First-principles data

| compound | system | theory | remark | electron affinity (EA) [eV] |
|---|---|---|---|---|
| Ga2TeSe | sheet, two layers, parallel, Te over a hollow | HSE06@PBE | doubtful | 4.2 |